Calculated properties

- alpha-quartz SiO2 [P3221], C on O's site, charge +1, spin 1/2, about C1 symmetry, nucleus: Si with 3 O at 1.61 to 1.64 Å and 1 C at 1.85 Å, 1.85 Å from the atom with the most spin: r²SCAN on HSE06 geometries (remark: this charge is never the stable one) atomic spin population (Voronoi partitioning) 0.022 electrons
- gaseous Al(CF3)2⁺, singlet, rearranged, cation of: bis(trifluoromethyl)aluminium: ωB97X-D3(BJ) zero-point energy EZP 0.725 eV
- gaseous NiCl2(AsH3), name: (arsine)dichloronickel: CCSD(T)//ωB97X-D3(BJ) (remark: not checked against measurements) vertical ionisation energy (VIE) 9.71 eV, vertical electron affinity (VEA) 2.47 eV, adiabatic electron affinity Eea 2.64 eV, VDE of the anion 2.91 eV
- Cu2O(100) surface bearing 5.6 bridging OH groups per nm², representing the native oxide of copper, reaction O-H* + MoCl5 → O-MoCl4* + HCl at a full inhibitor layer of acetic acid (bound by AcOH + OH* → C2H3O2* + H2O; 5.6 per nm²), less one molecule per cell,, lateral cell area 1.43 nm², under 10 Pa of gas: transition-state theory on optB88-vdW//r²SCAN+rVV10 (remark: not checked against measurements; an unconfirmed saddle; the separated products may be too high; with estimated vibrations) log10 of the site-normalized net reaction rate in s⁻¹ at 250 °C, with competing channels neglected -0.5, log10 of the site-normalized net reaction rate in s⁻¹ at 400 °C, with competing channels neglected -0.5, log10 of the site-normalized net reaction rate in s⁻¹ at 550 °C, with competing channels neglected -0.5
- Pbcn-phase HfO2 with Y and Nb substituting 12.5% and 12.5% of the cations, respectively, fully relaxed, single Hf24Y4Nb4O64 SQS: r²SCAN+rVV10 (remark: not checked against measurements) short lattice constant of the pseudocubic cell 4.944 Å, intermediate pseudo-cubic cell parameter 5.209 Å, length of the longest pseudocubic cell edge 5.701 Å
- 4H-SiC(0001), with one OH on each top Si atom, reaction O-H* + MoO2Cl2 → O-MoO2Cl* + HCl (first ligand exchange), 0.98 nm² surface cell: transition-state theory on RPBE//r²SCAN+rVV10 (remark: r2SCAN+rVV10 missed its lab check on barriers; a higher saddle may lie on the way; on the hexagonally stacked one of this polytype's two terraces) common logarithm of the barrier-crossing frequency per free site, in s⁻¹, from the gas at 1 Torr and 100 °C -22.0, common logarithm of the barrier-crossing frequency per free site, in s⁻¹, from the gas at 1 Torr and 200 °C -17.6, common logarithm of the barrier-crossing frequency per free site, in s⁻¹, from the gas at 1 Torr and 300 °C -14.6, common logarithm of the barrier-crossing frequency per free site, in s⁻¹, from the gas at 1 Torr and 400 °C -12.6
- HfO2(-111) (monoclinic, hydroxylated, 2.3 terminal OH nm⁻² + 2.3 bridging OH nm⁻²), N atom (in C9H24HfN3; bonded to 2 C and Hf, and to Hf of the surface; one of 2 alike) of the adsorbed product of the step O-H* + Hf(NEtMe)4 → O-Hf(NEtMe)3* + HNEtMe, surface concentration Γ = 0.76 nm⁻²: r²SCAN ΔSCF on r²SCAN+rVV10 geometries (remark: not checked against measurements; the product may have lower forms) change in N 1s binding energy from its value for N bonded to 2 C and one Hf in tetrakis(ethylmethylamido)hafnium(IV) vapour 0.22 eV, N 1s core-level shift in the initial-state approximation, referenced to N bonded to 2 C and one Hf in the free Hf(NEtMe)4 molecule 1.23 eV, screening part of the N 1s CLS (ref. N bonded to 2 C and Hf in TEMAH gas) -1.01 eV
- bare amorphous InGaZnO4 substrate, C atom (in C2H5; bonded to 3 H and C) of reacted GaEt3 (split into C4H10Ga (on O) and C2H5 (on Ga)), surface concentration Γ = 0.86 nm⁻²: r²SCAN+rVV10 (remark: one small patch, and a learned potential made the glass; other products may be lower) bonded C–H distance 1.09 Å, C-C bond distance 1.53 Å, perpendicular height above the outermost heavy atom of the adsorbate-free substrate 0.3 Å